With ωB97M-V/SMD//B3LYP-D4, we obtain for the aqueous reaction HF + Si(NH2)3(NHSi(OH)3) → SiF(NH2)3 + Si(OH)3(NH2) (undissociated molecules at 1 mol/L in pure water, no explicit solvent) (remark: checked against only a few measurements; the continuum hydrates HF too weakly) a reaction free energy at 25 °C of -85.6 kJ mol⁻¹ and a ΔE_rxn (electronic) of -63.8 kJ mol⁻¹.

With r2SCAN on r2SCAN+rVV10 geometries, we obtain for a Cl atom (in Cl3Ti; bonded to Ti) of reacted TiCl4 (split into Cl3Ti (on Hf and O) and Cl (on Hf)) on bare (001) surface of monoclinic HfO2 (surface coverage 0.95 nm⁻²) (remark: the surface is metastable, as it has a lower form; other products may be lower) a ground-state QTAIM charge of Cl of -0.51 e, a Bader charge of Cl with the core hole (hole charge included) of 0.13 e and a Bader electrons gained by the adsorbate upon core-hole creation (overestimates the charge transfer) of 0.31.

Calculations on the dissociation of gaseous RuH(PF3)3⁻ into RuH(PF3)2 and PF3⁻ with ωB97M-V//ωB97X-D3(BJ) (remark: not checked against measurements) yield a dissociation energy (T = 0 K) of 4.84 eV.

Calculations on the N-for-O substitution in amorphous In-Ga oxide with 1 In to every 2 Ga (at the oxygen site whose three bonds to gallium measured 1.87, 1.88 and 2.04 Å before defect formation) with HSE06 (relaxed in HSE06) (remark: a learned potential made the glass; not checked against measurements, and a related check on crystals missed; one site in one model) yield a (+1/0) level's depth below the conduction band minimum of 0.82 eV, a (0/-1) level's depth below the conduction band minimum of 0.89 eV, a (+1/-1) level relative to the valence band maximum of 2.15 eV, a (+1/0) level relative to the valence band maximum of 2.18 eV and a (0/-1) level relative to the valence band maximum of 2.12 eV.

With r2SCAN + a Boltzmann size-effect model, we obtain for bcc tungsten (single-crystalline, specularity parameter p = 0, average over crystal orientations) a resistivity at 295 K for a film thickness of 5 nm of 13.1 μΩ·cm, a resistivity at 295 K for a film thickness of 10 nm of 9.24 μΩ·cm, a resistivity at 295 K for a film thickness of 20 nm of 7.09 μΩ·cm and a resistivity at 295 K for a film thickness of 50 nm of 5.74 μΩ·cm.

With PBEsol ΔSCF on r2SCAN+rVV10 geometries, we obtain for a surface Al atom (bonded to 6 Ni and 3 Al, and to N of the adsorbate; 0.1 Å above the adsorbate-free surface's top heavy atom) beside intact adsorbed benzotriazole on bare, unpassivated (110) NiAl (surface coverage 1.08 nm⁻²) (remark: its lab check passed, but had no case like this; its calibration, in a metal, may not carry over) an Al 2p3/2 core-level binding energy (CLBE, Fermi-level reference, aligned to one measured peak) of 72.84 eV.

Calculations on Mg-Ti co-doped wurtzite GaN with 25% Mg and 25% Ti on the cation sites (stress-free, single Ga24Mg12Ti12N48 special quasirandom structure, lowest-barrier path found without constraints for polarization reversal in 48 formula units) with HSE06 on r2SCAN+rVV10 geometries yield a theoretical band gap (at the transition state) of 2.7 eV.

Calculations on the reaction RuCpEt(CO)2 → Ru(C5H5)Et(CO)* + CO (RuCpEt(CO)2 = dicarbonyl(cyclopentadienyl)(ethyl)ruthenium) on AlN(0001) with 3/4 ML NH2 and 1/4 ML NH3 on the top-layer Al atoms (1.00 nm² of surface per supercell) with ωB97M-V//r2SCAN+rVV10 (remark: not checked against measurements; the polar slab has an unscreened field) yield an energy of the adsorbed products relative to the separated reactants of 0.62 eV, an E(separated products) − E(separated reactants) of 0.82 eV and a desorption energy of the gaseous by-product of 0.20 eV.